Simulation summary

## CdMnTe₂ in R3m, no. 160
LDA results
remark: not the ground state
heat of formation: -0.12 eV atom⁻¹

## HgCd₃Mg₂Te₆ in Cm, no. 8
LDA results
remark: doubtful: it includes the strain energy of another functional's geometry
heat of formation: -0.41 eV atom⁻¹

## SnSbF in P6̄m2, no. 187
PET-MAD-S 1.6 (machine-learned potential) results
heat of formation: -0.73 eV atom⁻¹

## VPt2S6 in C2/m
LDA results
remark: doubtful: it includes the strain energy of another functional's geometry
heat of formation: -0.62 eV atom⁻¹

## Na₂NI in P6̄m2, no. 187
r2SCAN results
heat of formation: -0.71 eV atom⁻¹

## Pb₄Ni₃Tm₃ in I4̄3d, no. 220
PBE results
heat of formation: -0.30 eV atom⁻¹

## WTiK₂O₆ in Amm2, no. 38
PBE results
remark: doubtful: it includes the strain energy of another functional's geometry
heat of formation: -2.53 eV atom⁻¹

## CaSnO2 in Pmma
LDA results
heat of formation: -2.39 eV atom⁻¹

## Al₆P₅As in C222, no. 21
PET-OMat-S (machine-learned potential) results
heat of formation: -0.60 eV atom⁻¹

## GaCsF₄ in I4̄m2, no. 119
PBE results
heat of formation: -2.69 eV atom⁻¹

## Al₂Ga₆P₇As in P3m1, no. 156
r2SCAN results
heat of formation: -0.55 eV atom⁻¹

## CdSiCS in P3m1
SevenNet-0 (machine-learned potential) results
heat of formation: 0.03 eV atom⁻¹